crystal & method & remark & Γ$_{ex}$ per path for adatom exchange with a surface atom at 25 °C [s⁻¹] & Γ$_{ex}$ per path for adatom exchange with a surface atom at 100 °C [s⁻¹] & Γ$_{ex}$ per path for adatom exchange with a surface atom at 250 °C [s⁻¹] & Γ$_{ex}$ per path for adatom exchange with a surface atom at 400 °C [s⁻¹] \\
\hline
isolated Cu adatom on Mo(110) whose top layer contains Pt at a fraction of 1/4 & transition-state theory on r2SCAN+rVV10 & not checked against measurements; the added element's arrangement is assumed; the prefactor is assumed, and may be tenfold off & 0.0070 & 6.0 & 13000 & 930000 \\
a single Co adatom on Co(0001) with Ge in a quarter of its top layer & transition-state theory on r2SCAN+rVV10 with RPBE's prefactor & not checked against measurements; the added element's arrangement is assumed; the prefactor is assumed, and may be tenfold off & 0.022 & 14 & 23000 & 1.4e+06 \\
a single W adatom on Cu(100) under 1.5% of biaxial tension & transition-state theory on PBEsol with r2SCAN+rVV10's prefactor & not checked against measurements; functionals disagree on its spin; the prefactor is assumed, and may be tenfold off & 5.6e+06 & 7.6e+07 & 1.5e+09 & 7.7e+09 \\
single Au adatom on a pseudomorphic Au overlayer one atomic layer thick on W(110) & transition-state theory on RPBE with r2SCAN+rVV10's prefactor & not checked against measurements; the added element's arrangement is assumed; the prefactor is assumed, and may be tenfold off & 13000 & 510000 & 3.3e+07 & 3.3e+08 \\